Simulation summary

According to r2SCAN+rVV10, a neutral arsenic antisite on the cadmium site (As_Cd) in CdBeGe₂As₄ (I4̄, No. 82) (32-atom cell, chemical potentials of the pure elements) (remark: doubtful: it includes the strain energy of another functional's geometry) has a defect formation energy of 2.27 eV. At the r2SCAN+D3(BJ)-ATM+SOC level, a neutral Zr-on-Rh antisite in Zr2MoRh (P4/mmm) (32-atom cell, from the pure elements) (remark: doubtful: it includes the strain energy of another functional's geometry) shows a defect formation energy of 2.21 eV. At the HSE06 hybrid DFT level, a neutral Te interstitial in Mg2CdHgTe4 (I-4) (32-atom cell, from the pure elements) (remark: doubtful: it includes the strain energy of another functional's geometry) shows a defect formation energy of 1.65 eV. At the DFT (PBEsol) level, a neutral O vacancy (next to 2 Mg and 4 Zn) in MgZn3O4 (P21/m) (32-atom cell, from the pure elements) shows a defect formation energy of 4.78 eV. At the r2SCAN meta-GGA level, a neutral iron antisite on the magnesium site (Fe_Mg) (site 2 of 2) in Rh₄FeMg₂Ge (P4/mmm, No. 123) (32-atom cell, chemical potentials of the pure elements) shows a defect formation energy of 0.63 eV. According to PET-OMat-S (machine-learned potential), a neutral selenium antisite on the sulfur site (Se_S) (3-fold site) in Pb₃Mg₃S₄Se₂ (C2, No. 5) (36-atom cell, chemical potentials of the pure elements) has a defect formation energy of 0.17 eV. According to HSE06 hybrid DFT, a neutral Se vacancy (site 5 of 8) in SnGe7Se8 (Pm) (32-atom cell, from the pure elements) (remark: doubtful: it includes the strain energy of another functional's geometry) has a defect formation energy of 2.30 eV. According to MACE-MPA-0 (machine-learned potential), a neutral chromium vacancy (V_Cr) in Cr₂CeCSi₂ (P4/mmm, No. 123) (24-atom cell, chemical potentials of the pure elements) has a defect formation energy of 2.69 eV. At the DFT (PBEsol) level, a neutral phosphorus antisite on the gallium site (P_Ga) in ordered Ga₀.₅Al₀.₅P (P2/m, No. 10) (48-atom cell, chemical potentials of the pure elements) (remark: doubtful) shows a defect formation energy of 1.88 eV. According to DFT (PBEsol), a neutral S interstitial in Hf3TiS2Se6 (P3m1) (48-atom cell, from the pure elements) (remark: doubtful: it includes the strain energy of another functional's geometry) has a defect formation energy of 2.13 eV. At the DFT (PBEsol) level, a neutral silver antisite on the aluminum site (Ag_Al) (site 2 of 3) in Al₅Ag₇Y (C2, No. 5) (26-atom cell, chemical potentials of the pure elements) shows a defect formation energy of 0.31 eV. According to r2SCAN meta-GGA, a neutral Cu-on-Zr antisite in Zr4NiCu (P4/mcc) (24-atom cell, from the pure elements) has a defect formation energy of 0.73 eV. At the OFR2 level, a neutral uranium vacancy (Vac_U) in VUC₂ (Pnma, No. 62) (32-atom cell, chemical potentials of the pure elements) (remark: doubtful: it includes the strain energy of another functional's geometry) shows a defect formation energy of 5.62 eV. According to HSE06 hybrid DFT, a neutral Sn interstitial in SnGe4O9 (C2) (28-atom cell, from the pure elements) (remark: doubtful: it includes the strain energy of another functional's geometry) has a defect formation energy of 1.56 eV. At the r2SCAN meta-GGA level, a neutral palladium antisite on the aluminum site (Pd_Al) in Al₂Pd₇Sr₃ (C2/m, No. 12) (36-atom cell, chemical potentials of the pure elements) shows a defect formation energy of 1.39 eV. According to HSE06 hybrid DFT, neutral interstitial oxygen (Oᵢ) in sodium azide (R3̄m, No. 166) (32-atom simulation cell, N-rich chemical potentials) (remark: doubtful: it includes the strain energy of another functional's geometry) has a defect formation energy of 0.31 eV. At the r2SCAN+D3(BJ) level, a neutral titanium vacancy (V_Ti) in SnTiZrS₆ (P3m1, No. 156) (36-atom cell, chemical potentials of the pure elements) shows a defect formation energy of 8.20 eV. At the optB88-vdW level, a neutral vanadium antisite on the chromium site (14-fold site) in Cr₃V₂ (I4/mmm, No. 139) (25-atom simulation cell, V-rich chemical potentials) (remark: doubtful: it includes the strain energy of another functional's geometry) shows a defect formation energy of -0.06 eV. At the HSE06 hybrid DFT level, a neutral magnesium antisite on the zinc site (Mg_Zn) (site 1 of 3) in Zn₃MgS₂Te₂ (Pm, No. 6) (32-atom cell, chemical potentials of the pure elements) (remark: doubtful: it includes the strain energy of another functional's geometry) shows a defect formation energy of -0.83 eV. According to DFT (PBEsol), a neutral cobalt vacancy (V_Co) (6-fold site) in Co₅Nb (F4̄3m, No. 216) (24-atom simulation cell, Nb-rich chemical potentials) has a defect formation energy of 1.19 eV. At the DFT-LDA level, a neutral Ru-on-Se antisite in RuSe2 (Pa-3) (24-atom cell, Se-rich) (remark: doubtful: it includes the strain energy of another functional's geometry) shows a defect formation energy of 5.19 eV. At the HSE06 hybrid DFT level, a neutral zinc vacancy (V_Zn) (site 2 of 2) in Zn₂BeMgTe₄ (P3m1, No. 156) (32-atom cell, chemical potentials of the pure elements) (remark: doubtful: it includes the strain energy of another functional's geometry) shows a defect formation energy of 3.17 eV. At the MS-B86bl level, a neutral Mo-on-Nb antisite (next to 6 Nb and 2 W) in TaNb3W3Mo (R3m) (32-atom cell, from the pure elements) (remark: doubtful: it includes the strain energy of another functional's geometry) shows a defect formation energy of -0.23 eV. According to HSE06+D3(BJ), a neutral sulfur vacancy (V_S) (next to 1 Nb and 2 Ta) in MoNbTa₂S₈ (Pmm2, No. 25) (24-atom cell, chemical potentials of the pure elements) (remark: doubtful: it includes the strain energy of another functional's geometry) has a defect formation energy of 2.99 eV.